Ca2NiZn in R3m by r2SCAN+rVV10 -> T_vis of a 10 nm film 42 %, width of the hyperbolic frequency range 0.00 eV, avg. Im ε_inter for λ from 800 to 2500 nm 22
Y5Rh4Au in P4/mmm by r2SCAN meta-GGA -> imaginary part of the interband dielectric function at 0.5 eV 64, imaginary part of the interband dielectric function at 0.75 eV 47, imaginary part of the interband dielectric function at 1 eV 32, imaginary part of the interband dielectric function at 1.25 eV 20, imaginary part of the interband dielectric function at 1.5 eV 15, imaginary part of the interband dielectric function at 2 eV 7.0